Q: What does MACE-MPA-0 (machine-learned potential) give for BaAuSn (P6_3/mmc)?
A: The Voigt–Reuss–Hill shear modulus is 16.47 GPa, the Young's modulus E in the Hill approximation is 42.39 GPa, the elastic stiffness constant C11 is 66.71 GPa, the elastic stiffness constant C12 is 34.59 GPa, the elastic stiffness constant C13 is 21.80 GPa and the elastic stiffness constant C33 is 33.78 GPa.

Q: What does PBEsol+SOC give for vanadium on the Si site in Cu2HgSiS2Se2 (C2) (substituted fraction x = 1/4) (remark: doubtful: the moment doesn't fit the electron count, so bands are partly filled on this k-mesh)?
A: The net spin magnetic moment per cell is 0.892 μB, the maximum site-projected spin moment is 1.037 μB and the max. abs. orbital moment on a single atom is 0.036 μB.

Task: estimate the r2SCAN+SOC result for As substituting for Te (next to 1 Sn, 1 Ti and 1 Zr) in Zr2TiSnTe8 (P2/m) (1 in 16).
Answer: electronic DOS in a window of about ±0.4 eV centered on the Fermi energy 0.406 states/eV per atom

Task: estimate the BEEF-vdW result for the (001) surface of MnSbTe (P21/c) (5.9 Å film).
Answer: electronic DOS in a window of about ±0.2 eV centered on the Fermi energy 0.461 states/eV per atom, spin polarization P close to the Fermi level 8.23 % and maximum site-projected spin moment 3.000 μB